First-principles data

Ni2PdCu5 (C2/m) by r2SCAN meta-GGA → Ni 3d partial density of states at the Fermi level per eV per Ni atom 1.06, Pd 4d partial density of states at the Fermi level per eV per Pd atom 0.41, Cu 3d partial density of states at the Fermi level per eV per Cu atom 0.18